Simulation summary

A (10-10) film of CrPdP (about 11 Å thick, with Mo for the outermost Cr) was studied in r²SCAN (remark: doubtful), where its near-Fermi-level density of states (DOS, window half-width ≈ 0.2 eV) equals 0.421 states/eV per atom, its DOS spin polarization near E_F equals 27.33 % and its largest local spin magnetic moment μ_spin equals 3.409 μB.
a Nb2TaTiC3(11-20) slab (R3m) (t_film = 6.2 Å) was studied in r²SCAN+SOC (remark: doubtful: it includes the strain energy of another functional's geometry), where its surface energy σ equals 3.40 J/m2.
Within r²SCAN+SOC, a neutral vacancy on the nitrogen sublattice (VN) (site 2 of 3) in Nb4Ta4CN3 (P3m1) (48-atom cell, μ_i = μ_i(pure element)) (remark: doubtful: it includes the strain energy of another functional's geometry) is found to have a formation energy of 3.16 eV.
Within PBEsol, a neutral Al vacancy in LaInAl (P-6m2) (36-atom cell, from the pure elements) (remark: doubtful: the cell's symmetry or starting geometry may have kept it from a lower structure) is found to have a formation energy of 1.23 eV.
Within rev-vdW-DF2, hafnium replacing lanthanum (HfLa) in AlGa4Pt3La2 (P-4m2) (on 1 of 8 sublattice sites) (remark: doubtful: it includes the strain energy of another functional's geometry) is found to have a substitutional energy of 1.74 eV.
a PbCaBa(100) slab (P4/nmm) (t_film = 10.5 Å) was studied in LDA, where its calculated bandgap energy equals 0.18 eV.
Within HSE06+D3(BJ), titanium replacing hafnium (TiHf) in HfS3 (P2_1/m) (on 1 of 8 sublattice sites) (remark: doubtful: it includes the strain energy of another functional's geometry) is found to have a substitutional energy of 1.15 eV.
AlZn2Ba2 (C2/m) was studied in PBEsol, where its near-Fermi-level density of states (DOS, window half-width ≈ 0.4 eV) equals 0.772 states/eV per atom.
an Ag3LaSb2(10-10) slab (P-3m1) (t_film = 4.0 Å) was studied in PBEsol+D3 (remark: doubtful: it includes the strain energy of another functional's geometry), where its surface energy σ equals 1.36 J/m2.
Within HSE06, a (100) film of EuTiO3Cl (about 9 Å thick) is found to have a largest local spin magnetic moment μ_spin of 5.929 μB.
Within MACE-MPA-0 (machine-learned potential), Cs2TaBr4I2 (I4/mmm) is found to have a heat of formation of -1.39 eV per atom.
Sr3CaCd4P6 (Cm) was studied in PET-OMAD-S (machine-learned potential), where its heat of formation equals -0.74 eV per atom.
The (11-20) surface of InBP2 (R3m) (7.3 Å film) was studied in HISS, where its calculated direct band gap equals 1.936 eV.
an Al4GaPt(110) slab (I4_1/amd) (t_film = 4.2 Å) was studied in LDA, where its near-Fermi-level density of states (DOS, window half-width ≈ 0.2 eV) equals 0.389 states/eV per atom.
a PdSrSb(11-20) slab (P6_3/mmc) (t_film = 9.0 Å) was studied in PET-OMat-S (machine-learned potential), where its surface energy σ equals 0.78 J/m2.
Within MACE-MPA-0 (machine-learned potential), PdV7Nb (Imm2) is found to have a Hill shear modulus of 48.76 GPa, a Young's modulus (Voigt–Reuss–Hill average) of 134.2 GPa, a highest phonon frequency at q = 0 for the cell used in the calculation of 248.4 cm^-1, a mixing enthalpy with respect to I4/mmm Nb8Pd and I4/mmm V8Pd of 14.62 meV/atom, a Poisson's ratio from the Hill-averaged bulk and shear moduli of 0.377 and an isotropic aggregate V_P of 5.814 km s⁻¹.